First-principles data

Within HSE06 (partly with r²SCAN force constants) + T-matrix and Boltzmann transport, a Mg-on-C substitution (MgC) in 3C-SiC (F-43m, cubic) (defect charge +1, 1 unpaired spin, Mg shifted off its lattice site, akin to an interstitial-vacancy complex, no phonon scattering by electrons or holes) (remark: the same calculation in r2SCAN missed its lab check on dopants that give free carriers; the defect's scattering is probably a little low; leaves out scattering by the defect's spin or reorientation; may not be converged in the phonon mesh; rough, as its electronic state depends on the k-points) is found to have a concentration of defects at which the phonon thermal conductivity at 300 K falls by 10% of 1.3e+18 cm^-3 and a concentration of defects at which the phonon thermal conductivity at 300 K falls by 50% of 2.4e+19 cm^-3. Within PBEsol (partly with r²SCAN force constants) + T-matrix and Boltzmann transport, a C-on-In substitution (CIn) in w-InN (orientational average, C in an off-center position, net defect charge +1, free-carrier scattering omitted) (remark: the same calculation in r2SCAN missed its lab check on dopants that give free carriers; the defect's scattering is probably a little low; from a small supercell, whose images affect the defect strongly; the host's gap nearly or wholly closes in this functional) is found to have a concentration of defects at which the phonon thermal conductivity at 300 K falls by 10% of 1.3e+18 cm^-3 and a concentration of defects at which the phonon thermal conductivity at 300 K falls by 50% of 1.8e+19 cm^-3. Within HSE06 (partly with r²SCAN force constants) + T-matrix and Boltzmann transport, a Pb-on-Ga substitution (PbGa) in wurtzite GaN (P6_3mc, hexagonal) (q = -1, without phonon-carrier scattering, orientational average) (remark: the same calculation in r2SCAN missed its lab check on dopants that give free carriers; the defect's scattering is probably a little low) is found to have a concentration of defects at which the phonon thermal conductivity at 300 K falls by 10% of 1.5e+18 cm^-3 and a concentration of defects at which the phonon thermal conductivity at 300 K falls by 50% of 3.5e+19 cm^-3. A Co interstitial defect (Co_i) in zinc blende BP (q = +1, 2 unpaired spins, without phonon-carrier scattering) was studied in HSE06 (partly with r²SCAN force constants) + T-matrix and Boltzmann transport (remark: the same calculation in r2SCAN missed its lab check on dopants that give free carriers; leaves out scattering by the defect's spin or reorientation; from a small supercell, whose images affect the defect strongly), where its concentration of defects at which the phonon thermal conductivity at 300 K falls by 10% equals 1.9e+18 cm^-3 and its concentration of defects at which the phonon thermal conductivity at 300 K falls by 50% equals 3.9e+19 cm^-3. Within PBEsol (partly with r²SCAN force constants) + T-matrix and Boltzmann transport, a Pb-on-Zn substitution (PbZn) in wurtzite ZnO (charge state 0, orientational average) (remark: the same calculation in r2SCAN missed its lab check) is found to have a concentration of defects at which the phonon thermal conductivity at 300 K falls by 10% of 4.9e+18 cm^-3 and a concentration of defects at which the phonon thermal conductivity at 300 K falls by 50% of 1.2e+20 cm^-3. A Ni interstitial defect (Ni_i) in corundum (Al2O3) (charge state 0, orientational average) was studied in PBEsol (partly with r²SCAN force constants) + T-matrix and Boltzmann transport (remark: the same calculation in r2SCAN missed its lab check), where its concentration of defects at which the phonon thermal conductivity at 300 K falls by 10% equals 1.6e+19 cm^-3 and its concentration of defects at which the phonon thermal conductivity at 300 K falls by 50% equals 2.3e+20 cm^-3. A C interstitial defect (C_i) in beta-Si3N4 (q = -2, without phonon-carrier scattering, orientational average) was studied in HSE06 (partly with r²SCAN force constants) + T-matrix and Boltzmann transport (remark: the same calculation in r2SCAN missed its lab check on dopants that give free carriers; the defect's scattering is probably a little low; this method makes the pure crystal's conductivity far too high; a defect's relative effect may be much too large), where its concentration of defects at which the phonon thermal conductivity at 300 K falls by 10% equals 5.5e+18 cm^-3 and its concentration of defects at which the phonon thermal conductivity at 300 K falls by 50% equals 6.6e+19 cm^-3. Within PBEsol (partly with r²SCAN force constants) + T-matrix and Boltzmann transport, interstitial H in zinc-blende GaSb (F-43m) (charge +1, no free-carrier scattering) (remark: the same calculation in r2SCAN missed its lab check on dopants that give free carriers; the defect's scattering is probably a little low; the host's gap nearly or wholly closes in this functional; rough, as an atom is too loosely held to be harmonic) is found to have a concentration of defects at which the phonon thermal conductivity at 300 K falls by 10% of 8e+18 cm^-3 and a concentration of defects at which the phonon thermal conductivity at 300 K falls by 50% of 1.8e+20 cm^-3.